First-principles data

W5Mo (Cmmm, No. 65) was studied in PBE, where its lattice parameter a equals 3.178 Å, its unit cell dimension b equals 4.501 Å, its lattice constant c equals 13.47 Å, its mass density equals 17.50 g/cm^3, its average nearest-neighbour interatomic distance equals 2.748 Å and its minimum interatomic distance equals 2.743 Å.
Within PBEsol, a barium-on-potassium substitution in cubic perovskite potassium nickel trifluoride (Ba doping level: 12.5%) (remark: doubtful: the cells may be in different spin or electronic states, so their differences needn't come from the stated change) is found to have a lattice parameter a of 4.030 Å, an average bond length at the dopant site (12 nearest neighbors) of 2.784 Å and a relative change in mean atomic volume of 5.976 %.
La substituting for Sr in SrCu2O3 (Pmmn) (1 in 8) was studied in PBE, where its lattice parameter a equals 4.003 Å, its unit cell dimension b equals 11.56 Å, its lattice constant c equals 3.553 Å, its average bond length at the dopant site (8 nearest neighbors) equals 2.576 Å and its relative change in mean atomic volume equals -0.132 %.
Within PBE, a gallium-on-silicon substitution (site 2 of 4) in PtPdSi2 (Cc, No. 9) (Ga doping level: 12.5%) is found to have a lattice parameter a of 7.039 Å, a unit cell dimension b of 12.28 Å, a lattice constant c of 5.669 Å, an average bond length at the dopant site (8 nearest neighbors) of 2.658 Å and a relative change in mean atomic volume of 0.723 %.
Within PBEsol, Si3CGe2 (P3m1, No. 156) is found to have a lattice parameter a of 3.645 Å and a lattice constant c of 9.112 Å.
A chlorine-on-carbon substitution (site 2 of 2) in Nb6AlSiC4 (P-6m2, No. 187) (1 out of 16) was studied in PBEsol, where its lattice parameter a equals 3.137 Å, its lattice constant c equals 18.63 Å, its average bond length at the dopant site (6 nearest neighbors) equals 2.450 Å and its relative change in mean atomic volume equals 2.020 %.
V2Si3C5 (P3m1, No. 156) was studied in PBE, where its lattice parameter a equals 3.117 Å and its lattice constant c equals 12.99 Å.
Within PBE, a tin-on-indium substitution (site 2 of 2) in InGaP2 (R3m, No. 160) (biaxial ε_∥ = -1% in (0001) ({111} in cubic indices), 1/8 substitution) is found to have a lattice parameter a of 4.012 Å, a lattice constant c of 40.24 Å, an average bond length at the dopant site (4 nearest neighbors) of 2.556 Å and a relative change in mean atomic volume of 0.480 %.
Within r2SCAN, a lutetium-on-yttrium substitution in Na3CaYSe4 (P-43m, No. 215) (1 out of 4) is found to have a lattice parameter a of 6.505 Å, an average bond length at the dopant site (4 nearest neighbors) of 2.724 Å and a relative change in mean atomic volume of -0.544 %.
A nitrogen-on-oxygen substitution (site 2 of 6) in Ga4SnSiO10 (Amm2, No. 38) (N doping level: 5%) was studied in PBEsol, where its lattice parameter a equals 10.00 Å, its unit cell dimension b equals 3.609 Å, its lattice constant c equals 9.864 Å, its average bond length at the dopant site (3 nearest neighbors) equals 1.931 Å and its relative change in mean atomic volume equals 1.274 %.
TiSiC2 (R3m, No. 160) was studied in PBE, where its lattice parameter a equals 3.196 Å and its lattice constant c equals 16.12 Å.
Ta3Al5 (P4/mmm, No. 123) was studied in r2SCAN, where its lattice parameter a equals 3.957 Å and its lattice constant c equals 8.245 Å.